DFT results

With vdW-DF2, we obtain for a (10-11) slab of tricopper germanide [P63/mmc] (d_slab = 12.2 Å) (remark: doubtful: it includes the strain energy of another functional's geometry) a surface energy of 0.53 J/m2.
With GGA-PBEsol, we obtain for a (001) slab of perovskite VScO3 (d_slab = 7.5 Å) a surface energy of 1.58 J/m2.
With MACE-MPA-0 (machine-learned potential), we obtain for a (100) slab of Sn2CeMg [I-42m] (d_slab = 8.2 Å) a surface energy of 0.64 J/m2.
With GGA-PBEsol, we obtain for a (001) slab of pyrite-type plumbic oxide (d_slab = 10.8 Å) a surface energy of 0.99 J/m2.
With vdW-DF-C09, we obtain for a (10-10) slab of Ga3RhY2 [P63/mmc] (d_slab = 4.7 Å) (remark: doubtful: it includes the strain energy of another functional's geometry) a surface energy of 1.50 J/m2.
Calculations on a (110) slab of Ni2Ru2Mo [I4mm] (d_slab = 5.5 Å) with r2SCAN+rVV10 yield a surface energy of 3.08 J/m2.
Calculations on a (010) slab of CdTlRbSe2 [C2/m] (d_slab = 4.4 Å) with HISS (remark: doubtful: it includes the strain energy of another functional's geometry) yield a surface energy of 0.25 J/m2.
Calculations on the (100) surface of PtNiGa [C2/m] (12.0 Å film) with GGA-PBEsol yield a surface energy of 1.82 J/m2.
Calculations on a (110) slab of Ge2SbTe4 [C2/m] (d_slab = 7.8 Å) with PET-OMat-S (machine-learned potential) yield a surface energy of 0.14 J/m2.
Calculations on a (001) slab of vanadium tetraphosphide [C2/c] (d_slab = 10.8 Å) with PET-MAD-S 1.6 (machine-learned potential) yield a surface energy of 0.95 J/m2.
With r²SCAN, we obtain for a (0001) slab of hexagonal lanthanum tribromide (d_slab = 6.7 Å) a surface energy of 0.37 J/m2.
With BEEF-vdW, we obtain for the (110) surface of Ti2TaNb8 [C2/m] (8.6 Å film) (remark: doubtful: it includes the strain energy of another functional's geometry) a surface energy of 2.41 J/m2.
With r2SCAN+rVV10, we obtain for the (001) surface of CoGeTe [Pbca] (16.5 Å film) a surface energy of 1.01 J/m2.
Calculations on a (11-20) slab of SnSi3CGe3 [R3m] (d_slab = 7.6 Å) with DFT-LDA yield a surface energy of 1.36 J/m2.
Calculations on a (11-20) slab of GaBa [P63/mmc] (d_slab = 11.2 Å) with GGA-PBEsol yield a surface energy of 0.55 J/m2.
Calculations on a (110) slab of Pt5Rh [P4/mmm] (d_slab = 7.8 Å) with HSE (remark: doubtful: it includes the strain energy of another functional's geometry) yield a surface energy of 2.08 J/m2.
Calculations on a (010) slab of Nb11Hf [Cmmm] (d_slab = 13.9 Å) with HSE (remark: doubtful: it includes the strain energy of another functional's geometry) yield a surface energy of 2.28 J/m2.
With PET-OMAD-S (machine-learned potential), we obtain for a (110) slab of InMgLi2 [Fm-3m] (d_slab = 14.1 Å) a surface energy of 0.66 J/m2.
Calculations on a (11-20) slab of ZnLaPS [R-3m] (d_slab = 10.8 Å) with GGA-PBEsol yield a surface energy of 0.54 J/m2.
With PET-OMat-S (machine-learned potential), we obtain for the (101) surface of Fe2Co2Pd [I4/mmm] (10.9 Å film) a surface energy of 2.14 J/m2.
Calculations on a (10-10) slab of NiCo2La6 [P-31m] (d_slab = 11.9 Å) with GGA-PBEsol yield a surface energy of 1.01 J/m2.
With BEEF-vdW, we obtain for a (001) slab of Bi4Hf5 [I4/m] (d_slab = 7.6 Å) (remark: doubtful: it includes the strain energy of another functional's geometry) a surface energy of 1.20 J/m2.
With SevenNet-0+D3(BJ) (machine-learned potential), we obtain for a (010) slab of Mg6S5Se [C2/m] (d_slab = 16.6 Å) a surface energy of 1.31 J/m2.
With MACE-MPA-0 (machine-learned potential), we obtain for the (001) surface of RuIr [Pmma] (4.7 Å film) a surface energy of 2.59 J/m2.